PBEsol ΔSCF on r2SCAN geometries gives C on the N site next to Be on the Al site in 2H-AlN (charge 0, atom: Be with 3 N at 1.72 Å, part of the defect) (remark: such values missed their lab check, which had only other elements) a Be 1s BE shift referenced to the beryllium-on-aluminum defect with charge -1 of 0.87 eV.
DFT-r2SCAN gives a Zn atom (bonded to 4 O; 3.63 Å from the defect) at an O vacancy holding one H (charge -1; as H on metal; the missing O was bonded to 2 In and 2 Zn; nearest metals Zn at 2.1 Å, In at 2.2 Å, In at 2.3 Å, Zn at 2.8 Å and Zn at 3.0 Å) in amorphous In-Zn oxide (In:Zn = 1:3) (remark: such values missed their lab check; a learned potential made the glass; it may ionize in a larger cell; metals trap two of the electrons, and in HSE06 such forms are almost never as stable as charge +1) a ⁶⁷Zn C_Q of 22.3 MHz and an electric-field-gradient (EFG) asymmetry η of 0.18.
RPBE//rev-vdW-DF2 predicts that the reaction Mo((CH3)3CN)2(N(CH3)2)2* → Mo((CH3)3CN)2(CH3NCH2)(N(CH3)2)* + H* on Mo(110) precovered with 14.3 Si per nm² (1.75 nm² cell) (remark: the surface itself rearranges; an adsorbed state may be short-lived) has a transition-state energy relative to the separately adsorbed products of 1.58 eV.
r2SCAN+rVV10//rev-vdW-DF2 predicts that the O adatom on Cp-covered Ir(111) (1.9 Cp nm⁻²) (A = 1.61 nm²) (remark: the same calculation in rev-vdW-DF2 missed its lab check on clean surfaces; the layer has a lower arrangement that the search missed; the clean surface's cell may differ in width) has a coverage-induced change in adsorption energy from the clean surface (positive if weaker) of -0.01 eV.
r2SCAN+rVV10 gives a freestanding (0001)-oriented film of wurtzite ZnO (P63mc, 6 cation layers thick) (2×2 in-plane cell, positive termination decorated with Cl⁻ and negative termination with H⁺, 1 of each per 36 Å²) (remark: not checked against measurements; unsure, as the film's gap is nearly or fully closed in r2SCAN+rVV10; rough) a triplet–singlet energy difference (positive when the singlet is lower) of 2.0 eV.
HSE06 on r2SCAN geometries predicts that the recoil ejection of HfS3 from the surface of monoclinic HfO2(-111) with oxygen replaced by sulfur at 5.3 per nm², starting from the clean surface (outward-normal kick to the whole HfS3 group incl. shared ligands, 3 Hf-O and 5 S-Hf bonds to the surface, Hf 1.44 Å below the highest atom, 1.31 nm² cell, 0 K) (remark: not checked against measurements) has a rigid separation energy of neutral HfS3 from the surface (no atoms relaxed) of 17.32 eV.
LAK with a full core hole on r2SCAN geometries predicts that an O atom (neighbours Ga at 1.80 Å (which has 4 O), Ga at 1.89 Å (4 O), Zn at 2.14 Å (5 O)) in a-InGaZnO (In:Ga:Zn = 2:3:1) (non-defective cell, melt-quench realization 7, spectrum broadened by 1 eV, photon energies calibrated using the experimental ZnO peak) (remark: not checked against measurements; a learned potential made the glass) has an O K-edge XAS peak cross-section (1st of 3 peaks) of 1.23 Mb, a cross section at the 2nd of 3 maxima in the O K-edge NEXAFS of 0.94 Mb and an O K-edge NEXAFS cross section at the 3rd of 3 maxima of 0.39 Mb.
RPBE//rev-vdW-DF2 predicts that the reaction CH3OH* → CH3* + OH* on Ru(10-15) precovered with 1.2 dmpd per nm² (1.69 nm² cell, dmpd: 2,4-dimethylpentadienyl) (remark: not checked against measurements) has a reaction energy at infinite separation of the adsorbed species of -1.22 eV.
ωB97M-V//ωB97X-D3(BJ) gives the gas-phase dissociation BH(iPr)2⁺ → B(iPr)2⁺ + H (remark: not checked against measurements) a ΔE of dissociation at 0 K of 0.99 eV.
LAK on r2SCAN geometries gives the F-43m InSb host with carbon incorporated at 1.56% of the antimony lattice positions (2.3×10²⁰ cm⁻³) (regular array of uncharged dopant atoms, r2SCAN+rVV10-optimized cell of the undoped host, spin-orbit effects omitted) (remark: not checked against measurements) an EV(doped) − EV(undoped) with the host cores aligned of 0.008 eV, a Bloch character retained by the valence band edge of 98 %, a C-projected weight of the valence-band edge of 0.6 %, a shift of the conduction band minimum on doping, referenced to the host atomic cores of -0.132 eV, an unfolded weight at the conduction band edge Ec of 87 % and a C share of the CB edge of 1.9 %.
DFT-r2SCAN gives N on the P site next to Be on the In site in zinc-blende InP (charge +2, Cs symmetry, atom: the defect's Be, with 1 N and 2 P as neighbours) an Einstein frequency along the stiffest axis (all other atoms fixed) of 825 cm^-1, a single-atom vibrational frequency along the axis of intermediate stiffness with all other atoms frozen of 520 cm^-1 and a single-atom vibrational frequency in the softest direction with all other atoms frozen of 340 cm^-1.
ωB97M-V/SMD//B3LYP-D4 gives hafnium–oxygen bond rupture by H2O2 in water, with the oxygen–oxygen bond preserved, for the Hf(OSiH3)2(OH)–OSiH3 cluster representing hafnium silicate (3 extra explicit H2O, [etchant] = 1 M, incoming ligand coordinates to the metal first) (remark: this method missed its lab check; includes the metal's uptake of water; the metal may hold too few waters; forms with a further bridge, which can be much lower, were left out) a ΔGPC relative to isolated reactants (T = 25 °C) of -24.4 kJ mol⁻¹.
ωB97M-V//ωB97X-D3(BJ) predicts that the gas-phase dissociative ionization e⁻ + Mg(EtCp)F → MgF⁺ + EtCp + 2 e⁻ (remark: not checked against measurements) has a reaction threshold energy from thermochemistry at 0 K of 11.25 eV.
transition-state theory on RPBE//r2SCAN+rVV10 gives the reaction H(g) + NH2* → NH* + H2(g) (abstraction by a radical) at a surface C atom on otherwise H-saturated diamond(001)-2×1 slab (H on an adjacent C, 1.01 nm² surface cell) (remark: r2SCAN+rVV10 missed its lab check on barriers) a log rate (base 10, s⁻¹ per free site) with the gas at 1 Torr as the initial state, at 700 °C of 4.7, a log rate (base 10, s⁻¹ per free site) with the gas at 1 Torr as the initial state, at 900 °C of 4.8 and a log rate (base 10, s⁻¹ per free site) with the gas at 1 Torr as the initial state, at 1100 °C of 4.9.
harmonic transition-state theory on rev-vdW-DF2 predicts that the reaction Rh(MeCp)(chd)* → Rh(cyclo[CH2CHCHCHCHCH])(MeCp)* + H* on Rh(111) precovered with 7.6 CO per nm² (1.57 nm² cell, chd: 1,3-cyclohexadiene) (remark: this method missed its lab check on clean surfaces' barriers; the barrier may be too high, as the path starts above the reactants' lowest state; may be too fast, as any rise to the separated fragments isn't counted) has a lg(k_fwd/s⁻¹) at 200 °C of 5.3, a lg(k_fwd/s⁻¹) at 300 °C of 6.7 and a lg(k_fwd/s⁻¹) at 400 °C of 7.7.
CCSD(T)//ωB97X-D3(BJ) gives the gas-phase ion-pair dissociation e⁻ + WFCl4 → WCl4⁺ + F⁻ + e⁻ (remark: not checked against measurements) a reaction threshold energy from thermochemistry at 0 K of 9.08 eV.